DFT results

- monoclinic BaAgF6 in No. 12: PET-MAD-S 1.6 (machine-learned potential) formation energy -2.25 eV/atom
- monoclinic Ti5Zn2 in No. 12: DFT (PBEsol) formation energy -0.10 eV/atom